DFT results

Compound  Space group  System  Method  Remark  Result
F6 K1 Re1  R-3m  -  MS-PBEl  -  net magnetization 0.2 μB per atom
Cu5 Ge1  Cmmm  -  GGA-PBEsol  -  lowest optical-branch frequency at the BZ center (negative for an imaginary mode) 130.8 cm^-1
In1 Pd3  Pm-3m  Pb substituting for Pd, substituted fraction x = 1/24  TM  doubtful: it includes the strain energy of another functional's geometry  substitution energy E_sub -0.3 eV
Ru3 Sn7  Im-3m  Bi substituting for Sn (7-fold site), substituted fraction x = 1/28  TPSS  doubtful: it includes the strain energy of another functional's geometry  substitution energy E_sub 0.4 eV